Computed values

We ran r2SCAN+rVV10//rev-vdW-DF2 on SiI adsorbed on RhSi(011) (MnP type, b < a < c setting) with Si termination (remark: the same calculation in rev-vdW-DF2 missed its lab check; some starts fell apart, so it may be short-lived) and found that its energy of formation from SiH4(g), HI(g) and H2(g) is -1.65 eV.

We ran r²SCAN on the vacancy-Cl pair (Va_S–Cl_S) in zinc-blende ZnS (in the most stable geometry along its diffusion pathway) (remark: a rival form or path lies close; not checked against measurements) and found that its lowest principal elastic dipole moment at charge +1 and EF = Ev (positive sign: defect expands the lattice) is -8.0 eV, its second-largest principal value of the elastic dipole tensor Pij at q = +1 with the Fermi level at the valence band edge (positive sign for expansion) is -3.4 eV and its maximum principal elastic dipole, charge +1, EF − E_VBM = 0 (positive for expansion) is -0.5 eV.

We ran ωB97X-D3(BJ) on gaseous SiH3(dmp) (name: (3-dimethylaminopropyl)silane) and found that its angle C-Si-N is 77 deg, its minimum bond angle θ(H–Si–H) is 104 deg, its maximum H–Si–H valence angle is 112 deg, its smallest angle subtended at silicon by its hydrogen and nitrogen neighbours is 74 deg and its θ_max(H–Si–N) is 178 deg.

We ran HSE06 on r2SCAN geometries on a Ga atom (bonded to 5 O at 1.82 to 2.32 Å) in amorphous Ga2O3 (non-defective cell, melt-quench realization 4) (remark: such values missed their lab check; a learned potential made the glass) and found that its ⁷¹Ga quadrupolar coupling constant C_Q is -25.3 MHz.

We ran HSE06 on r2SCAN+rVV10 geometries on wurtzite GaN with Sc on 41.7% of the cation sites ((0001) film at 0% biaxial strain, one quasi-random Ga28Sc20N48 cell, uniform polarization reversal through the layered hexagonal structure) and found that its calculated band gap (at the transition state) is 3.01 eV.

We ran r2SCAN+rVV10 on MoCl5 adsorbed on dried amorphous SiO2, with strained, exposed Si and 1.4 free OH per nm² (coverage 0.69 per nm², intact) (remark: one small patch, and a learned potential made the glass; the surface is metastable, as it has a lower form; at best metastable, as a reacted form is lower in r2SCAN+rVV10) and found that its total Bader charge summed over the adsorbate atoms, net of nuclear charge is -0.01 e, its vacuum level shift upon adsorption is -0.20 eV and its magnitude of the net Hirshfeld spin moment on the adsorbate is 0.98 μB.

We ran HSE06 on r2SCAN geometries on an O atom (bonded to 2 Ga and 2 Zn; 2.88 Å from the defect) at an O vacancy holding one H (charge +1; as H on metal; the missing O was bonded to 2 Ga and 1 Zn; nearest metals Ga at 1.8 Å, Zn at 2.0 Å, Ga at 2.5 Å, Zn at 3.1 Å and Ga at 3.3 Å) in amorphous gallium-zinc oxide (2:1 Ga:Zn) (remark: such values missed their lab check; a learned potential made the glass) and found that its electric quadrupole coupling constant C_Q of the O-17 nucleus is 4.48 MHz.

When the gas-phase reaction BBr3 + H2S → BBr2(SH) + HBr is calculated with transition-state theory on CCSD(T)//PBE0-D3(BJ) (remark: not checked against measurements; the barrier from the reactants' complex may be much higher), the log10 of the pseudo-first-order rate coefficient (s⁻¹) at 200 °C under 100 Pa of the co-reactant is -5.6, the log10 of the pseudo-first-order rate coefficient (s⁻¹) at 300 °C under 100 Pa of the co-reactant is -4.1 and the log10 of the pseudo-first-order rate coefficient (s⁻¹) at 400 °C under 100 Pa of the co-reactant is -3.1.

When gaseous CuEt⁻ (doublet, anion of: ethylcopper) is calculated with ωB97X-D3(BJ), the central atom–ligand distance d(Cu–C) is 1.979 Å.

We ran PBEsol on a Si-vacancy complex (Va_Cu–Si_Cu) in fcc Cu (in the most stable geometry along its diffusion pathway) (remark: a rival form or path lies close; this method missed its lab check) and found that its lowest eigenvalue of the elastic dipole tensor (positive for lattice expansion) is -4.3 eV, its middle principal value of the elastic dipole tensor Pij (positive = expands the crystal) is -3.8 eV and its largest eigenvalue of the defect force-dipole tensor (positive when the defect expands the lattice) is -3.2 eV.

We ran r2SCAN on r2SCAN+rVV10 geometries on a Hf atom (in Cl3Hf; bonded to 3 Cl, and to 3 O of the surface) of the adsorbed product of the step O-H* + HfCl4 → O-HfCl3* + HCl on hydroxylated α-Al2O3(0001) slab carrying 15.3 bridging OH groups per square nanometer of surface (0.73 nm⁻² coverage) (remark: the product may have lower forms) and found that its ground-state partial charge on Hf from Bader analysis is 2.53 e, its final-state Bader charge of Hf, including the core-hole charge is 2.59 e and its increase in the adsorbate's Bader electron population with the core hole (an overestimate of the charge transfer) is 0.39.

When an O atom (bonded to 3 In and 1 Ga; 3.52 Å from the defect) at interstitial H (charge -1; as a hydroxyl; nearest metals Zn at 2.4 Å, Ga at 2.5 Å, In at 2.6 Å, In at 2.7 Å and Zn at 3.0 Å) in amorphous InGaZnO4 (cooled at 3 K/ps) is calculated with r²SCAN (remark: not checked against measurements; a learned potential made the glass; it may ionize in a larger cell; metals trap two of the electrons, and in HSE06 such forms are almost never as stable as charge +1; includes a lasting rearrangement of the glass; without the cell's charged background, about 0.2 eV higher per unit of positive charge; with the core hole its sign may differ), the initial-state oxygen 1s core-electron binding energy minus its mean value in the film without defects is 0.81 eV and the initial-state O 1s core-level shift (CLS) from the same atom's binding energy in the pristine structure is 0.38 eV.

When the polar Pca2₁ phase of ZrO2 with 3.12 cat.% Ba and compensating vacancies on 1.56% of O sites ((111) film, -1% biaxial strain, Zr31BaO63 SQS cell, single domain, axis 1 = long axis, axis 3 ∥ P (fluorite reference)) is calculated with r²SCAN (remark: not checked against measurements), the stiffness coefficient C44 is 85 GPa, the stiffness coefficient C55 is 83 GPa and the stiffness coefficient C66 is 114 GPa.

We ran ωB97M-V//PBE0-D3(BJ) on the gas-phase reaction Cd(OiPr)2 → CdH(OiPr) + Me2CO (remark: not checked against measurements) and found that its ΔrH(298 K) is 36.5 kJ/mol, its reaction Gibbs free energy at 298 K and 1 bar is -17 kJ/mol, its reaction Gibbs free energy at 500 K and 1 bar is -56 kJ/mol and its reaction Gibbs free energy at 700 K and 1 bar is -95 kJ/mol.

We ran PBEsol on the Σ37 (750)[001] symmetric tilt grain boundary in bcc Mo (remark: the same calculation in r2SCAN missed its lab check) and found that its grain-boundary energy, γGB is 1.691 J/m².

We ran PBE0-D3(BJ)/SMD//B3LYP-D4 on the solution-phase oxidation by HO2⁻ of the Si–Si linkage in Si(OH)3–SiH3 (a cluster mimicking silicon, with water as solvent) (multistep oxidation in 1 M etchant with 2 extra explicit solvent waters) (remark: this method missed its lab check; the change with temperature is unreliable) and found that its decadic logarithm of the Eyring–Polanyi rate per bond in s⁻¹ at 80 °C with etchant at 1 mol dm⁻³ is 8.3.

When the reaction N-H* + HfCl4 → N-HfCl3* + HCl (first ligand exchange) on aminated monoclinic HfO2(001), with 3.8 bridging NH2 and 3.8 bridging OH per nm² (in-plane supercell area 1.06 nm²) is calculated with r2SCAN+rVV10 (remark: not checked against measurements; other bonds change too), the reaction energy from separated reactants to separated products is -0.23 eV, the ΔE_rxn from the separated reactants to the adsorbed products, prior to desorption is -0.60 eV and the product desorption energy is 0.36 eV.

When the F-As pair (F_C–As_Si) in 4H-SiC (most stable geometry for each charge state) is calculated with HSE06 (remark: it may have changed its form; not checked against measurements), the defect level E(+2/+1) − Ev, (001) biaxial strain of -2% is 1.914 eV.

When bilayer SnS2 stacked AbC AcB with one layer rotated in plane by 180° (at 1 GPa vertical pressure, sites listed from the bottom up, capitals for anions) is calculated with LDA (remark: not checked against measurements), the vertical distance between the nearest atomic planes of adjacent layers is 2.634 Å, the Δφ (electrostatic potential in vacuum, above minus below) is 39.9 mV, the rigid-layer shear mode frequency is 27.8 1/cm, the interlayer breathing mode frequency in the rigid-layer approximation is 42.8 1/cm and the mean on-site electrostatic potential of the top layer with respect to that of the bottom layer is 40.7 mV.

We ran PBEsol + non-self-consistent spin-orbit coupling on rescaled r2SCAN geometries on a free-standing (110) slab, 1.06 nm thick, of Al1 Ir1 (No. 221) (slab of 5 atomic layers, ordered H adlayer (7.9 atoms/nm²) on the top surface) and found that its electronic density of states D(EF) per atom of the conducting material is 0.252 states/(eV atom).

When the gas-phase dissociation GeH2Me → GeHMe + H is calculated with r2SCAN-D4//ωB97X-D3(BJ) (remark: not checked against measurements), the energy required to break the bond at T = 0 K is 2.52 eV.

We ran binary-encounter-Bethe (BEB) theory on Hartree-Fock orbitals with an ωB97M-V threshold on gaseous SnF4(AsH3) (name: (arsine)tetrafluorotin) (remark: not checked against measurements) and found that its total ionization cross section at an incident electron energy of 100 eV is 10.4 Å², its total ionization cross section at an incident electron energy of 200 eV is 9.08 Å², its total ionization cross section at an incident electron energy of 500 eV is 5.77 Å² and its total ionization cross section at an incident electron energy of 1000 eV is 3.61 Å².

We ran PBE0-D3(BJ)//ωB97X-D3(BJ) on a gas-phase oxidative-addition intermediate (reactants CuCl + SiH4, product CuH(SiH3)Cl) (2S+1 = 1, both reactant-side and product-side bonds present) (remark: not checked against measurements) and found that its relative enthalpy ΔH at 298 K (isolated reactants taken as zero) is -95.1 kJ/mol.

When the reaction RuO(tmm)* → Ru(tmm)* + O* on Ru(0001) (tmm: trimethylenemethane) is calculated with optB88-vdW//rev-vdW-DF2 (remark: this method puts whole depositions too far uphill), the reaction energy for separately adsorbed reactants and products is -0.17 eV.

When the reaction Rh(MeCp)* + O* → Rh* + cyclo[C(CH3)(O)CHCHCHCH]* on Rh(211) is calculated with rev-vdW-DF2 (remark: this method puts whole depositions too far uphill), the reaction energy for separately adsorbed reactants and products is 1.00 eV.

When cleavage of chlorine from surface-bound RuCl3, with RuCl2 and Cl both staying adsorbed, on RuAl(100) terminated by aluminum is calculated with harmonic transition-state theory on RPBE//rev-vdW-DF2 (remark: a bond is so stretched that an adsorbate may be little more than its pieces), the log10(kf/s⁻¹) at 200 °C is 12.5, the log10(kf/s⁻¹) at 300 °C is 12.5 and the log10(kf/s⁻¹) at 400 °C is 12.5.

When a surface O atom (bonded to H and Ta, and to Ti of the adsorbate; 1.0 Å below the adsorbate-free surface's top heavy atom) beside the adsorbed product of the step O-H* + Ti(NMe2)4 → O-Ti(NMe2)3* + HNMe2 on Ta2O5 (amorphous, 4.7 surface OH per nm²) (0.79 nm⁻² coverage) is calculated with HSE06 ΔSCF on r2SCAN+rVV10 geometries (remark: its lab check passed, but had no case like this; one small patch, and a learned potential made the glass; the surface is metastable, as it has a lower form; the product may have lower forms), the O 1s XPS peak position on a binding-energy scale zeroed at the adsorbate-free surface's vacuum level and calibrated with one measured line is 536.13 eV and the O 1s core-level shift with respect to the substrate line is 0.82 eV.

When the conversion of adsorbed NH3 and adsorbed fluorine into adsorbed NH2 and adsorbed HF on Al/Ni-terminated NiAl(110) is calculated with optB88-vdW//rev-vdW-DF2 (remark: the same calculation in rev-vdW-DF2 missed its lab check), the reaction barrier referenced to the separately adsorbed reactants is 1.42 eV.

We ran r²SCAN on C-segregated Cu(111)/wz-AlN(0001) coincidence interface, Al-terminated (minimum-energy interstitial site, 1 solute atom/0.72 nm², supercell matching 13:9 surface cells, rotation θ = 13.9°, ε(AlN) = -2.2%, -2.2%) (remark: not checked against measurements; an idealized interface, with no sites tried inside the AlN) and found that its segregation energy relative to an interstitial site in bulk Cu (negative = favorable segregation) is -0.74 eV.

We ran r2SCAN+rVV10 on the 7-cation-layer free-standing (001) slab of α-PbO2-structured SnO2 (Pbcn) (indices in the a, b, c = 4.7, 5.7, 5.2 Å setting, adsorbate-free) (remark: the same calculation in HSE06 missed its lab check; the k-mesh can miss a band edge) and found that its IP (bulk VBM, average of both sides) is 8.40 eV.

When gaseous Mo(CO)2(NH3) (name: amminedicarbonylmolybdenum) is calculated with r2SCAN-D4//ωB97X-D3(BJ) (remark: not checked against measurements; a ground state's spin is unsure), the ionisation energy (vertical) is 6.62 eV, the adiabatic ionisation energy is 6.47 eV, the vertical electron affinity (VEA) is 0.73 eV and the EA (adiabatic) is 0.81 eV.

We ran PBEsol on the polar Pca2₁ phase of Hf0.5Zr0.5O2 with 6.25 cat.% Sc and compensating vacancies on 1.56% of O sites ((111) film, -1% biaxial strain, Hf15Zr15Sc2O63 SQS cell, single domain, axis 1 = long axis, axis 3 ∥ P (fluorite reference)) (remark: not checked against measurements) and found that its stiffness coefficient C44 is 82 GPa, its stiffness coefficient C55 is 86 GPa and its stiffness coefficient C66 is 120 GPa.